DFT results

At the PBEsol level, NbTi4CrN6 (P-3m1) shows a D(E) averaged from about 0.4 eV below to about 0.4 eV above EF of 0.437 states/eV per atom, a DOS spin polarization near EF of 3.76 % and a maximum local spin moment of 2.104 μ_B. At the revPBE level, Ti3NbO8 (C2/m) (+2.4% axial strain in the [100] direction) (remark: doubtful) shows a D(E) averaged from about 0.4 eV below to about 0.4 eV above EF of 0.361 states/eV per atom. According to PBEsol, Ga4Ta2ScYAs4 (C222) (+1% axial strain in the [100] direction) has a D(E) averaged from about 0.4 eV below to about 0.4 eV above EF of 0.433 states/eV per atom, a strain energy per atom of 1.071 meV atom⁻¹ and a longitudinal stress in uniaxial tension (+) or compression (−) of 1.897 GPa. At the r2SCAN level, CrNbW2N4 (P3m1) (+1% equibiaxial strain in (0001)) shows a D(E) averaged from about 0.4 eV below to about 0.4 eV above EF of 0.484 states/eV per atom, a strain energy per atom of 4.539 meV atom⁻¹ and an average of the two in-plane principal stresses (tension taken as positive) of 7.132 GPa. At the PBEsol level, Cr4FeMnS8 (F-43m) (remark: not the ground state; doubtful: the average over energy may be far from the value at the Fermi level itself, and can even change the other way) shows a D(E) averaged from about 0.4 eV below to about 0.4 eV above EF of 0.513 states/eV per atom and a DOS spin polarization near EF of -21.38 %. At the r2SCAN level, Ag5Pb2O6 (P-31m) (-3.6% uniaxial strain along [0001]) shows a D(E) averaged from about 0.4 eV below to about 0.4 eV above EF of 0.100 states/eV per atom, a strain energy per atom of 8.071 meV atom⁻¹ and a longitudinal stress in uniaxial tension (+) or compression (−) of -4.438 GPa. According to r2SCAN, Ni3CoSi8 (Cmmm) has a D(E) averaged from about 0.4 eV below to about 0.4 eV above EF of 0.155 states/eV per atom. According to LDA, NbWMo2S8 (Pmm2) (at 1.5 GPa) (remark: doubtful) has a D(E) averaged from about 0.4 eV below to about 0.4 eV above EF of 0.239 states/eV per atom. At the r2SCAN+D3(BJ) level, WMo3S4Te4 (Pm) (+1.5% biaxial strain in the (001) plane, other dimensions held) shows a D(E) averaged from about 0.4 eV below to about 0.4 eV above EF of 0.308 states/eV per atom, a strain energy per atom of 6.308 meV atom⁻¹ and an average of the two in-plane principal stresses (tension taken as positive) of 3.077 GPa. At the r2SCAN level, CuGdLaO4 (Cmcm) shows a D(E) averaged from about 0.4 eV below to about 0.4 eV above EF of 0.115 states/eV per atom, a DOS spin polarization near EF of 2.98 % and a maximum local spin moment of 6.837 μ_B. At the PBEsol level, RuPtCu2Al8 (C2) (-0.5% biaxial strain in the (001) plane) shows a D(E) averaged from about 0.4 eV below to about 0.4 eV above EF of 0.450 states/eV per atom. According to optB88-vdW, ordered Al1.5Ga1.5N2As (Amm2) has a D(E) averaged from about 0.4 eV below to about 0.4 eV above EF of 0.215 states/eV per atom. At the PBEsol level, GeSi5C5Sn (Cm) (+1.2% shear, axes [100] and [010]) shows a D(E) averaged from about 0.4 eV below to about 0.4 eV above EF of 0.094 states/eV per atom, a strain energy per atom of 0.479 meV atom⁻¹ and a shearing stress of 1.057 GPa. According to PBEsol, Hf2Ta3WC6 (C2) has a D(E) averaged from about 0.4 eV below to about 0.4 eV above EF of 0.297 states/eV per atom. At the PBEsol level, CuInO (Aem2) (-3% axial strain in the [100] direction) shows a D(E) averaged from about 0.4 eV below to about 0.4 eV above EF of 0.195 states/eV per atom. According to PBE, Ti3ZrHf2H6 (Pm) (+1.2% axial strain in the [001] direction) has a D(E) averaged from about 0.4 eV below to about 0.4 eV above EF of 0.598 states/eV per atom, a strain energy per atom of 0.793 meV atom⁻¹ and a longitudinal stress in uniaxial tension (+) or compression (−) of 1.904 GPa. At the r2SCAN level, NiPtCo2Ge8 (C2/m) (-0.8% equibiaxial strain in (001)) shows a D(E) averaged from about 0.4 eV below to about 0.4 eV above EF of 0.281 states/eV per atom, a strain energy per atom of 1.138 meV atom⁻¹ and an average of the two in-plane principal stresses (tension taken as positive) of -1.426 GPa. At the r2SCAN level, NbSi3C4 (P3m1) shows a D(E) averaged from about 0.4 eV below to about 0.4 eV above EF of 0.144 states/eV per atom. According to PBE, SnRu2Sr3O9 (Cmmm) (-1.5% equibiaxial strain in (001)) has a D(E) averaged from about 0.4 eV below to about 0.4 eV above EF of 0.302 states/eV per atom, a DOS spin polarization near EF of -20.03 %, a maximum local spin moment of 1.447 μ_B and an average of the two in-plane principal stresses (tension taken as positive) of -5.872 GPa. According to PBE, Ga3N2P (P3m1) (-3% biaxial strain in the (0001) plane, other dimensions held) has a D(E) averaged from about 0.4 eV below to about 0.4 eV above EF of 0.070 states/eV per atom, a strain energy per atom of 26.92 meV atom⁻¹ and an average of the two in-plane principal stresses (tension taken as positive) of -10.08 GPa. According to PBE, V2TiWO8 (P2/m) (uniaxial strain ∥ [001]: +3%, transverse dimensions constant) has a D(E) averaged from about 0.4 eV below to about 0.4 eV above EF of 0.460 states/eV per atom, a DOS spin polarization near EF of 79.42 %, a maximum local spin moment of 1.422 μ_B, a strain energy per atom of 7.512 meV atom⁻¹ and a longitudinal stress in uniaxial tension (+) or compression (−) of 7.949 GPa. According to PBEsol, Ni5Ge3 (C2/c) (+2% uniaxial strain along [001], other dimensions held) has a D(E) averaged from about 0.4 eV below to about 0.4 eV above EF of 0.536 states/eV per atom, a strain energy per atom of 3.637 meV atom⁻¹ and a longitudinal stress in uniaxial tension (+) or compression (−) of 4.837 GPa. According to r2SCAN, TaNb2N3 (C2/m) (at 5 GPa) has a D(E) averaged from about 0.4 eV below to about 0.4 eV above EF of 0.362 states/eV per atom. According to PBEsol, TaSi5C5Sn (P3) (+3% axial strain in the [11-20] direction) has a D(E) averaged from about 0.4 eV below to about 0.4 eV above EF of 0.224 states/eV per atom.